{"formula": "bare cubic TaN(100), distorted", "case": "surface Ta atom (bonded to 5 N, and to Cl of the adsorbate; 0.7 Å below the adsorbate-free surface's top heavy atom; one of 2 alike) beside intact adsorbed TiCl4, coverage 0.65 per nm²", "xc": "RPBE ΔSCF on r²SCAN+rVV10 geometries", "remark": "its lab check passed, but had no case like this; the thin slab distorts; the surface is metastable, as it has a lower form; the slab is probably too thin, so it may be 0.4 eV off", "core-level Ta 4f7/2 binding-energy shift (relative to the substrate's own line) [eV]": 0.03}